Computed values

According to HSE12s, VRuGe in P-6m2 has a cell volume per atom of 13.6 Å³ per atom.
According to r2SCAN+rVV10, Hf₃Se₂ in I4/mmm has a cell volume per atom of 21.1 Å³ per atom.